- Zr [P63/mmc, #194], bismuth diffusion by exchange with a vacancy, substitutional on the Zr site, paired with V_Zr: PBEsol on r2SCAN geometries (remark: not checked against measurements) migration barrier within the (001) plane 0.76 eV, upper bound on the 3D migration barrier 0.92 eV, maximum saddle-point energy of the dopant-moving jumps, with the lowest dopant–vacancy pair as zero 0.76 eV, binding energy of the solute–vacancy pair (positive values mean binding) 0.25 eV
- bare β-Si3N4(0001), C atom (in C5H5Mg; bonded to H, 2 C and Mg; one of 2 alike) of reacted MgCp2 (split into C5H5Mg (on N and Si) and C5H5 (on Si)), coverage 0.67 per nm²: r2SCAN on r2SCAN+rVV10 geometries (remark: the surface is metastable, as it has a lower form; other products may be lower) net Bader charge of the carbon atom in the ground state -0.09 e, q_Bader(C) with the core hole (hole charge included) -1.25 e, increase in the adsorbate's Bader electron population with the core hole (an overestimate of the charge transfer) 0.34
- clean AlN(10-10) surface, neutral Sb atom on N's site, A = 1.23 nm² per surface cell: r2SCAN+rVV10 (remark: includes a rearrangement of the surface) Bader charge of the Sb atom in the top atomic layer -1.90 e, net Bader charge on the Sb atom in the third atomic layer -2.18 e, net Bader charge of the antimony atom in the fourth atomic layer -2.16 e
- reaction Hf(CpH)(NH2)Cl2* → Hf(CpH)(NH2)Cl* + Cl* on Hf/N-terminated HfN(100): rev-vdW-DF2 (remark: this method puts whole depositions too far uphill) ΔE of reaction with adsorbates at infinite separation 0.08 eV
- planar-constrained hexagonal h-GaN with 16.7% of the cations replaced by In, +1% biaxial strain relative to the wurtzite phase's (0001) plane, one Ga40In8N48 SQS cell: DFT (LDA) (remark: not checked against measurements) total energy difference with respect to the wurtzite-phase film 505.5 meV per formula unit
- Si0.5Ge0.5(100)-(2×1), with one H on each dimer atom, etch step (*Ge)2(*SiH)Ge(OH) + H2O(g) + H2O(g) → (*Ge)(*SiH)Ge(OH)2 + *GeH + H2O(g) (H2O breaking the Ge-Ge back bond, with a second H2O as the proton's relay), 1.22 nm² cell: r2SCAN+rVV10 (remark: this method missed its lab check on barriers; one random arrangement of the alloy) activation energy from the adsorbed state 1.86 eV, barrier height relative to the separated reactants 0.83 eV, activation energy of the reverse reaction starting from the adsorbed products 1.01 eV
- beta-Ga2O3 [C2/m, #12], Si_Ga-Ti_Ga pair, charge +1, spin 1/2, on the Ga site with 4 O at a mean 1.84 Å and the Ga site with 6 O at a mean 2.00 Å, about Cs symmetry, nucleus: O with 2 Ga at 1.82 to 1.93 Å and 1 Ti at 2.00 Å, 2.0 Å from the atom with the most spin, mean of 2 alike: PBEsol on HSE06 geometries ¹⁷O isotropic hyperfine coupling constant 1.29 MHz, ¹⁷O dipolar hyperfine coupling T (A∥ = a_iso + 2T) -1.77 MHz, e²qQ/h for ¹⁷O -3.67 MHz, spin-up minus spin-down electron count in the atom's Voronoi cell 0.013 electrons
- W at the Rh/β-Si3N4 coincidence phase boundary, (111) plane of Rh against (0001) plane of β-Si3N4, area per solute 1.56 nm², supercell with 25:3 surface cells, rotation angle 30°, in-plane strains in Si3N4 of 2% and 2%: DFT-r2SCAN (remark: this method missed its lab check; an idealized interface, with no sites tried inside the Si3N4; the host has moments that may be an artifact; the fracture surfaces are metastable; includes a transfer of charge that parted faces wouldn't have) Rice-Wang embrittlement energy per solute atom, signed negative for embrittlers and positive for cohesion enhancers, solute ending up on the Si3N4 fracture surface 3.06 eV, ΔW_sep/A, solute on the Si3N4 fracture surface 0.31 J/m2
- second intermediate in the aqueous cleavage of the Ge-N bond of GeF3-NHGe(OH)3 (a cluster model of the oxidised surface of a nitride of Ge) by HF with H3O⁺, 3 further explicit waters, etchant at 1 mol/L, its parts already together, associative path; at this point: adduct: B3LYP-D4/C-PCM Ge–N distance to the leaving group 2.031 Å, d(Ge–O) of the new bond 1.797 Å, ∠(new ligand–central atom–leaving group) 90 deg
- [Y(C6H5O2)(H2O)6]²⁺ in aqueous solution, dodecahedral, singlet, ligand bound by 1 phenolic O and 1 phenolic OH, protonated at coordinated phenolic O; ligand, in any protonation state: catecholate: B3LYP-D4/C-PCM with 12 explicit outer waters mean Y–O(phenolic) bond length 2.308 Å, mean bond length from Y to the ligand's phenolic OH 2.427 Å, mean Y–O(water) bond distance 2.427 Å, number of H-bonds donated to outer-shell waters 12, nHB accepted from outer-shell waters 4
- non-crystalline In-Zn oxide of metal composition In:Zn = 5:1, O atom (bonded to 3 In and 1 Zn; 3.52 Å from the defect) at interstitial H (charge -1; as H on metal; nearest metals Zn at 1.7 Å, In at 1.9 Å, In at 2.3 Å, In at 3.1 Å and In at 3.4 Å): DFT-r2SCAN (remark: not checked against measurements; a learned potential made the glass; usually not the lowest form at this charge; without the cell's charged background, about 0.2 eV higher per unit of positive charge; with the core hole its sign may differ) O 1s XPS binding energy shift (initial-state approximation) referenced to the mean of all O sites in the defect-free film 0.08 eV, change in the atom's initial-state O 1s binding energy on introducing the defect -0.08 eV
- monoclinic HfO2 (-111) surface after fluorination (18.3 × 10¹⁴ F atoms/cm²), C atom (bonded to H and 2 C; one of 3 alike) of intact adsorbed MgCp2, at a coverage of 0.76/nm²: r2SCAN ΔSCF on r2SCAN+rVV10 geometries (remark: not checked against measurements; the surface is metastable, as it has a lower form; partly dissociated, with a bond stretched by over 18%; a bond of the surface opens) C 1s initial-state shift with respect to C bound to H, 2 C and Mg in the gas-phase MgCp2 molecule 2.24 eV
- non-crystalline Ga-Zn oxide of metal composition Ga:Zn = 1:1, O atom (neighbours Ga at 1.83 Å (which has 4 O), Zn at 1.97 Å (4 O), Zn at 2.07 Å (4 O), Zn at 2.31 Å (4 O)), pristine, quenched model 3, 1 eV broadening, energies calibrated against the measured ZnO peak: r2SCAN with half a core hole (remark: such values missed their lab check; a learned potential made the glass) oxygen K-edge XAS onset (0.25 Mb cross-section threshold) 532.30 eV, normalized first moment of the O K-edge XAS spectrum over 528–548 eV 538.83 eV, photon energy at the only peak of the oxygen K-edge X-ray absorption spectrum 538.0 eV
- diamond cubic Si [Fd-3m], interstitial Al, charge +2, 1 unpaired electron, no free-carrier scattering, 1e20 defects/cm³: HSE06 (partly with r2SCAN force constants) + T-matrix and Boltzmann transport (remark: the same calculation in r2SCAN missed its lab check on dopants that give free carriers; leaves out scattering by the defect's spin or reorientation) phonon thermal conductivity at 300 K including only the defect's force-constant perturbation and not its mass 134 W/(m·K)
- Ge-I, Bi_Ge-V_Ge pair, at the measured lattice, charge 0, spin 1/2, about Cs symmetry, nucleus: Ge with 3 Ge at 2.46 to 2.49 Å, 3.59 Å from the atom with the most spin: DFT-HSE06 (remark: probably depends on the cell's size; sensitive to the k-mesh; rough, as it's sensitive to the k-mesh; the isotropic part lacks core polarization) ⁷³Ge Fermi contact hyperfine interaction 10.3 MHz, b(⁷³Ge) (hyperfine tensor with A∥ = a + 2b) 2.08 MHz
- Zn-Hf co-doped h-BN-like AlN (8.33% Zn, 8.33% Hf of cation sites), constrained to be planar, +3% biaxial strain relative to the wurtzite phase's (0001) plane, one Al40Zn4Hf4N48 SQS cell: HSE06 on r2SCAN+rVV10 geometries (remark: this method missed its lab check) calculated E_gap (counting any defect levels) 3.39 eV